Within r²SCAN+rVV10, Ti-substituted Hf0.5Zr0.5O2 (monoclinic, P21/c) with a Ti cation fraction of 6.25% (epitaxially strained to the (001) plane of the polar phase at -2% biaxial strain, in its own lowest-energy orientation, single Hf15Zr15Ti2O64 SQS) is found to have an angle between the a and c axes of the monoclinic cell (β) of 97.9 °, a V per cation of 33.34 Å3 and a mean in-plane stress (tensile positive) of -9.4 GPa.

HfCl4 on an initially clean (100) surface of TiC (molecular adsorption, coverage 0.82 nm⁻²) was studied in r²SCAN+rVV10, where its shortest interfacial Cl-Ti bond, adsorbate Cl to substrate Ti equals 2.66 angstrom, its shortest interfacial Hf-C bond, adsorbate Hf to substrate C equals 2.09 angstrom and its maximum change in Hf–Cl bond length upon adsorption equals 0.127 angstrom.

Within HSE06-D3(BJ)//r²SCAN+rVV10, the reaction InH* + F* + H2(g) → InH2* + HF(g) at a top In atom (originally bonded to 6 F) on InF3 (01-12) (lateral cell area of 1.17 nm²) (remark: not checked against measurements; a state may be metastable) is found to have a ΔE_uptake of the ligand of 0.67 eV.

Within harmonic transition-state theory on optB88-vdW//rev-vdW-DF2, the reaction HCHO* → HCO* + H* on Pt(111) (remark: the same calculation in rev-vdW-DF2 missed its lab check on barriers) is found to have a log10 of the forward rate constant in s⁻¹ at 200 °C of 11.7, a log10 of the forward rate constant in s⁻¹ at 300 °C of 11.9, a log10 of the forward rate constant in s⁻¹ at 400 °C of 12.1, a log10 of the reverse rate constant in s⁻¹ at 300 °C, per site at unit coverages of 2.9 and a log₁₀ of the surface reaction probability per collision from the gas phase at 300 °C of -0.5.

the reaction RuCp2* → Ru(cyclo[CCHCHCHCH])(Cp)* + H* on Ru(0001) precovered with 3.8 NH per nm² (1.59 nm² cell) was studied in RPBE//rev-vdW-DF2 (remark: it binds differently on the clean surface), where its TS energy shift, covered minus clean surface, gas-referenced equals 0.45 eV.

Within ωB97M-V//r²SCAN+rVV10, the reaction O-Si(nPr)Cl2* + H2O → O-Si(nPr)Cl(OH)* + HCl (co-reactant's ligand exchange; following O-H* + Si(nPr)Cl3 → O-Si(nPr)Cl2* + HCl; the grafted Si is bonded to one O of the surface) on α-cristobalite SiO2(101) with 4.9 single silanols per nm² (1.63 nm² cell) (remark: not checked against measurements) is found to have an E_ads before reaction (negative = bound) of -0.55 eV, an energy of the separated products relative to the separated reactants of -0.29 eV, an energy of reaction from isolated reactants to isolated products, at the best site identified of -0.36 eV, a reaction energy excluding product desorption (separated reactants to adsorbed products) of -0.67 eV and a ΔE_des of the gaseous product of 0.37 eV.

The C_{O}–V_{O} complex in alpha-aluminum oxide (charge +1, spin 1/2, about C1 symmetry, nucleus: Al with 5 O at 1.88 to 2.02 Å and 1 C at 1.99 Å, 1.99 Å from the atom with the most spin) was studied in HSE06 (remark: the isotropic part lacks core polarization), where its ²⁷Al principal hyperfine constant Aii (smallest in magnitude) equals 30.0 MHz, its aluminum-27 A-tensor principal value ranked second by magnitude equals 30.3 MHz and its largest-magnitude principal component of A(²⁷Al) equals 47.5 MHz.

3-hexyne adsorbed on Si(100)-2×1:H, with a single H on every dimer atom (lateral cell area: 1.18 nm²) was studied in transition-state theory on HSE06-D3(BJ)//r²SCAN+rVV10 (remark: not checked against measurements), where its base-10 logarithm of the rate constant for desorption of the intact molecule in s⁻¹ at 150 °C equals 11.9 and its base-10 logarithm of the rate constant for desorption of the intact molecule in s⁻¹ at 250 °C equals 12.7.

Ag adatom on free-standing 1H-MoS2 monolayer with a θ = 21.8° 5-7 tilt GB featuring Mo-Mo bonds (as adsorbed) was studied in r²SCAN+rVV10, where its Ag Bader charge equals 0.39 e, its Hirshfeld atomic spin moment, Ag equals 0.00 μ_B, its total magnetic moment equals 1 μ_B, its r_min(Ag–S) equals 2.60 angstrom and its r_min(Ag–Mo) equals 2.85 angstrom.

Within harmonic transition-state theory on RPBE//rev-vdW-DF2, Ti(HBr)NBr(a) → TiNBr(a) + HBr(a), TiN(100), N/Ti termination (remark: freeing the products takes more than this barrier; the barrier may be far too high, as the path may not begin at the reactant's lowest pose; only an estimate, as no saddle converged; a reactant or product has no intact minimum) is found to have a log10 of the forward rate constant in s⁻¹ at 200 °C of 9.8, a log10 of the forward rate constant in s⁻¹ at 300 °C of 10.2 and a log10 of the forward rate constant in s⁻¹ at 400 °C of 10.6.

Within RPBE + a Boltzmann size-effect model, Ni2TaAl (#225) (Fuchs–Sondheimer p = 0, no grain-boundary scattering, averaged over orientations) (remark: not checked against measurements; its bulk resistivity comes from a calculation that missed its lab check; the lattice has imaginary phonons at 295 K in one or more functionals) is found to have a ρ(295 K) of a square wire, w = h = 5 nm of 86.8 μΩ·cm, a ρ(295 K) of a square wire, w = h = 10 nm of 73.8 μΩ·cm, a ρ(295 K) of a square wire, w = h = 20 nm of 67.7 μΩ·cm and a ρ(295 K) of a square wire, w = h = 50 nm of 64.2 μΩ·cm.

Within r2SCAN, the Al_{Ga}–Si_{Ga} complex in IGZO (#10) (Ga/Zn row ordering, q = +1) is found to have a Bader charge of one O atom 1.3 Å from the defect center of -1.52 e, a Bader charge of one O atom 1.5 Å from the defect center of -1.45 e, a mean Bader charge on 2 O atoms at 2.5 Å from the defect centre of -1.49 e, a mean Bader charge on 2 O atoms at 2.6 Å from the defect centre of -1.44 e, a mean Bader charge on 3 Zn atoms at 2.8 Å from the defect centre of 1.34 e and a Bader charge of one Zn atom 2.9 Å from the defect center of 1.33 e.

gaseous BMe2F was studied in PBE0-D3(BJ), where its B-C bond distance, center to ligand equals 1.562 angstrom, its B-F bond distance, center to ligand equals 1.338 angstrom, its central B atomic charge from intrinsic atomic orbitals equals 0.64 e and its net Bader charge on the B center equals 2.16 e.

The reaction NH2* + Si(nBu)(OH)3 → C4H11O3Si* + NH3 (Si(nBu)(OH)3 = butyltrihydroxysilane) on a-Si3N4 with 4.3 NH2/nm² and 4.3 NH/nm² (lateral cell area: 1.16 nm²) was studied in HSE06-D3(BJ)//r²SCAN+rVV10 (remark: not checked against measurements; its edge-sharing tetrahedra may be unusually reactive; one patch of a glass that a learned potential made; the slab has a lower form), where its energy of the adsorbed products relative to the separated reactants equals -1.80 eV, its reaction energy between isolated reactants and isolated products equals -1.41 eV and its gaseous product desorption energy equals 0.40 eV.

The reaction Ca(CH3)* + F* → Ca vacancy + CaF(CH3)(g) at a top Ca atom (originally bonded to 7 F) on CaF2 (111) (lateral cell area of 1.52 nm²) was studied in rev-vdW-DF2//r²SCAN+rVV10 (remark: not checked against measurements), where its desorption energy of the volatile etch product equals 5.47 eV.

gaseous CaI2 (name: calcium diiodide) was studied in ωB97M-V without VV10//ωB97X-D3(BJ), where its permanent dipole moment (PDM) equals 0.00 D.

Within r2SCAN, an O vacancy near the interface of amorphous HfO2 on amorphous InGa3Zn2O8 (5.5 Å into the amorphous HfO2 from interface 2, total charge +1, reaction: H in the O vacancy → the vacancy + H on a nearby anion) (remark: one path at one site in one model; only H's modes are counted, with one too many at the saddle; not checked against measurements) is found to have a ZPE correction to the forward barrier (H) of -0.049 eV, a ΔZPE of the forward barrier for D of -0.035 eV, a zero-point correction to the reverse barrier with hydrogen of -0.126 eV, a zero-point correction to the reverse barrier with deuterium of -0.089 eV, a reaction-energy shift from zero-point motion for ¹H of 0.077 eV and a ΔE_ZPE (reaction, D) of 0.054 eV.

An O atom (bonded to 1 In and 3 Zn; 3.25 Å from the defect) at an O vacancy holding one H (charge +1; as H on metal; the missing O was bonded to 4 Zn; nearest metals Zn at 1.9 Å, Zn at 2.1 Å, Zn at 2.4 Å, Zn at 2.8 Å and Zn at 2.9 Å) in amorphous In-Ga-Zn oxide (In:Ga:Zn = 1:1:4) was studied in LAK on r²SCAN geometries (remark: such values missed their lab check; a learned potential made the glass), where its ¹⁷O quadrupolar coupling constant C_Q equals -1.89 MHz.

Mg in place of Al paired with Hf in place of Al at the 180° domain wall on (10-10) in wurtzite AlN (the zigzag inversion boundary IDB*, charge 0, defect at (0.333, 0.667, 0) and (-0.667, -0.333, 0) of the non-polar parent's cell, one defect per 93 Å² of wall, wall moving held flat) was studied in r²SCAN on r²SCAN+rVV10 geometries (remark: not checked against measurements), where its Ea for domain-wall motion past the defect (overall, easy direction) equals 3.254 eV, its overall barrier to wall passage through the defect, higher-barrier direction equals 3.315 eV and its activation energy for motion of an equal area of pristine domain wall equals 3.110 eV.

a Mn_Sc substitutional defect at the Σ3 (112)[1-10] symmetric tilt GB in Al3Sc (L1_2) (segregation site: most compressed Sc, boundary area per solute atom = 1.64 nm²) was studied in r2SCAN (remark: not checked against measurements), where its ΔE_seg from a substitutional site in bulk Al3Sc (negative = attractive) equals -0.83 eV.

Within PBEsol, polar orthorhombic (Pca21) ZrO2 with Al on 6.25% of the cation sites and compensating vacancies on 1.56% of the O sites ((001) film at -2% biaxial strain, one quasi-random Zr30Al2O63 cell) (remark: not checked against measurements) is found to have a one third of the trace of the static dielectric tensor at fixed strain of 27.7, a static relative permittivity εr along the film normal at constant strain of 34.9, a tr(ε∞)/3 of 5.41, an ε11^S (static, a = long axis) of 21.5, a clamped static relative permittivity along b of 26.7 and a static dielectric constant parallel to the polarization axis c at constant strain of 34.9.

Within ωB97X-D3(BJ), the transition state of the gas-phase oxidative addition Rh(CH2CHCH2)(CO) + H2O → RhH(CH2CHCH2)(OH)(CO) (singlet path) is found to have an unsigned imaginary frequency νi of 957 cm⁻¹ and a Hirshfeld charge of the first reactant fragment of 0.21 e.

Within ωB97X-D3(BJ), gaseous RhH(SiH3)Cl(PF3) is found to have an electric dipole magnitude of 3.01 D.

Within r²SCAN+rVV10//rev-vdW-DF2, NO* + * → N* + O* on Si-terminated NbSi2(10-12), with * a surface site (remark: not checked against measurements; the surface itself rearranges) is found to have a reaction energy relative to isolated adsorbed species, without coadsorbate interactions of -3.38 eV.

Within harmonic transition-state theory on optB88-vdW//rev-vdW-DF2, Al–H bond cleavage in AlH(N(CH3)3)* to form Al(N(CH3)3)* and H* on Ir(111) (remark: the same calculation in rev-vdW-DF2 missed its lab check on barriers) is found to have a log10 of the reverse rate constant in s⁻¹ at 300 °C, per site at unit coverages of 11.9.

An O atom (neighbours Ga at 1.90 Å (which has 4 O), Ga at 1.99 Å (4 O), Ga at 2.08 Å (6 O), Ga at 2.09 Å (5 O); 2.26 Å from the defect) at an O vacancy (charge +1; the missing O was bonded to 3 Ga; nearest metals Ga at 1.7 Å, Ga at 1.9 Å, Ga at 2.0 Å, Ga at 3.1 Å and Ga at 3.4 Å) in am-Ga2O3 was studied in HSE06 on r²SCAN geometries (remark: not checked against measurements; a learned potential made the glass; this form is never the stable one in HSE06), where its ¹⁷O Fermi contact term equals -148 MHz, its principal ¹⁷O hyperfine coupling constant of smallest magnitude equals -129 MHz, its intermediate-magnitude principal component of the oxygen-17 hyperfine interaction equals -129 MHz and its ¹⁷O HFC tensor principal value of greatest magnitude equals -187 MHz.

Within optB88-vdW//rev-vdW-DF2, the CH3CCH adsorbate on the Al/Rh-terminated RhAl(110) facet (remark: the same calculation in rev-vdW-DF2 missed its lab check on binding energies) is found to have an adsorption Gibbs free energy ΔG_ads(T, p) at T = 200 °C and p = 10 Pa, harmonic approximation of -0.89 eV, an adsorption Gibbs free energy ΔG_ads(T, p) at T = 300 °C and p = 10 Pa, harmonic approximation of -0.63 eV and an adsorption Gibbs free energy ΔG_ads(T, p) at T = 400 °C and p = 10 Pa, harmonic approximation of -0.36 eV.

An O atom (bonded to 1 H at 0.99 Å and 2 Si at 1.74 to 1.75 Å; bonded to the added H; 3.5 Å into the amorphous SiO2 from the interface) at interstitial H (charge +1; 4.3 Å into the amorphous SiO2 from the interface) in a stack of SiO2 on Si(110) was studied in r²SCAN ΔSCF on HSE06 geometries (remark: atoms' shifts narrowly missed their lab check; one small model of the interface), where its O 1s CLS vs. mean BE inside defect-free a-SiO2 equals 3.73 eV.

Within ωB97M-V//r²SCAN+rVV10, the reaction Zr(hfac)* + Hhfac(g) → Zr(hfac)2* + H* (on O) at a top Zr atom (originally bonded to 6 O) on clean m-ZrO2(-111) (lateral cell area of 1.33 nm²) (remark: not checked against measurements; a state may be metastable) is found to have a ΔE_uptake of the ligand of -2.43 eV.

Within transition-state theory on optB88-vdW//r²SCAN+rVV10, pentakis(dimethylamido)tantalum adsorbed on a full inhibitor layer of butanethiol (bound by BuSH → C4H9* + S* + ½ H2; 2.7 per nm²) on clean W(110) (1.48 nm² slab cell, gas phase at 10 Pa) (remark: not checked against measurements; with estimated vibrations) is found to have a base-10 logarithm of the equilibrium fractional coverage of the intact adsorbate at 250 °C, without reactions of -5.5.

Within ωB97M-V/SMD//B3LYP-D4 with no outer waters, the aqueous species Co(C2HO4)(H2O)5⁺ (octahedral, quartet, ligand bound by 1 carboxyl O, protonated at carboxyl O; ligand, in any protonation state: oxalate) is found to have a HOMO eigenvalue of -10.186 eV, a LUMO energy level (E_LUMO, potentially a diffuse state) of 0.425 eV, a continuum-model energy of solvation of -437.1 kJ/mol and an electric dipole moment μ (centre-of-mass origin) of 24.72 D.

Within ωB97M-V//ωB97X-D3(BJ), gaseous SnMe3(OSiMe3) (name: trimethyl(trimethylsiloxo)tin) is found to have a C 2p character of the orbital vacated on vertical ionization of 44 %, an O 2p character of the orbital vacated on vertical ionization of 43 % and a r_rms of the orbital vacated on vertical ionisation of 2.2 angstrom.